First-principles data

crystal & space group & system & theory & remark & result \\
\hline
Ga2Al3N5 & Imm2 & +6.75% shear strain between [001] and [100] & AM05 & - & hole effective mass m_h* harmonically averaged over directions 0.633 m0 \\
ZrCoGa5 & P4/mmm & - & WC & - & average volume per atom 15.8 Å³ per atom \\
GdCuO2 & P6_3/mmc & - & DFT (r2SCAN) & doubtful & conduction-band effective mass 0.71 m0 \\
Zr12Cu3Ni & I4/mmm & - & MACE-MPA-0 (machine-learned potential) & - & elastic tensor component C44 50.23 GPa; ν_H 0.345; longitudinal acoustic velocity (polycrystalline average) 4.652 km s⁻¹; shear sound speed (polycrystalline) 2.264 km s⁻¹; Debye temperature derived from elastic moduli 277.9 K \\
TiTcPdAl & F-43m & - & DFT (r2SCAN) & - & density of electronic states g(E) within roughly 0.2 eV on either side of the Fermi level 0.104 states/eV per atom; G_H 107.7 GPa; polycrystalline Young's modulus (Hill) 273.8 GPa; elastic tensor component C11 351.9 GPa; elastic tensor component C12 123.6 GPa; elastic tensor component C44 103.5 GPa \\
ScLi4Sn & F-43m & - & SevenNet-0 (machine-learned potential) & - & formation energy from the elements -0.23 eV per atom \\
PdAu3Ga6 & P3m1 & at 16 GPa & DFT (r2SCAN) & - & density of electronic states g(E) within roughly 0.2 eV on either side of the Fermi level 0.256 states/eV per atom \\
W2Ru2Cu3Ni & Cm & - & MACE-MPA-0 (machine-learned potential) & - & bulk modulus B 248 GPa \\